Within WC, an isolated sheet of GaB<sub>3</sub>N<sub>2</sub>P<sub>2</sub> (uniaxially strained in-plane by +1%, normal to a shortest lattice vector) is found to have a calculated minimum direct band gap of 2.217 eV. ZrAuAl (space group Imma) was studied in EAM (force field), where its lowest q = 0 optical phonon frequency ν<sub>opt</sub> (minus sign if imaginary) equals 34.40 cm-1.